DFT results

formula  symmetry  system  method  remark  result
YSc2Pd4In  R-3m  (10-10) surface, 6.7 Å film  hybrid DFT (HSE06)  -  calculated band gap 0.00 eV
orthorhombic Y6Au5Sn  Cmmm, orthorhombic  -  DFT-PBEsol  -  lowest optical phonon at the zone centre (negative if imaginary) 17.10 cm⁻¹
monoclinic ordered Mg0.2Hg0.8S0.2Te0.4Se0.4  Pm, monoclinic  -  hybrid DFT (HSE06)  doubtful: it includes the strain energy of another functional's geometry  energy of mixing from MgHg4SSe4 and MgHg4STe4 in the R3m structure 8.900 meV/atom
PdNiSn4  P21/c  -  r2SCAN+rVV10  -  calculated band gap 0.00 eV